Simulation summary

[PBEsol] anti-K2NiF4-type Ca4As2O: average volume per atom = 22 Å³/atom
[MEAM (force field)] Pt2Mo-type VNi2 (remark: doubtful: it relaxed to a cell whose proportions differ from the given one's by over 8%): lowest zone-center optical phonon frequency (negative if imaginary) = 226.0 cm-1